Calculated properties

We ran HSE on Bi on Y's site in rhombohedral YOF in R-3m (remark: a charge may not be stable) and found that its PL band width W(300 K) for electron capture by the +1 state is 0.71 eV. We ran DD-RSH-CAM on Ag_Zn in sphalerite (ZnS) (remark: a charge may not be stable; a lower state may be missing; this method missed its lab check on levels) and found that its PL band width W(300 K) for electron capture by the 0 state is 0.30 eV. When Ag_Zr in HfZrO₄ in P2₁ (chemically ordered alloy) is calculated with HSE, the PL band width W(300 K) for electron capture by the -2 state is 0.67 eV. We ran HSE on Zr_Mg in Mg₃CdTe₄ in P4̄3m (chemically ordered alloy) and found that its PL band width W(300 K) for electron capture by the +2 state is 0.28 eV.